W diffusion along the [1-100] symmetric tilt boundary with a (11-21) boundary plane in hcp Ru
functional: DFT (r2SCAN)
remark: this method missed its lab check
W–V pair migration energy along [1-100] (Ru sites): 1.53 eV
W–V pair migration energy along [11-2-6] (Ru sites): 1.53 eV